Computed values

Crystal  Symmetry  Method  Result
Cu$_2$Pd  #12  DFT-PBEsol  lowest optical phonon at the zone centre (negative if imaginary) 110.6 cm⁻¹
ScRu3C  Pm-3m  DFT-r2SCAN  lowest optical phonon at the zone centre (negative if imaginary) 138.9 cm⁻¹; electron-phonon coupling constant λ 0.208; electrons' mean free path at 300 K 11.96 nm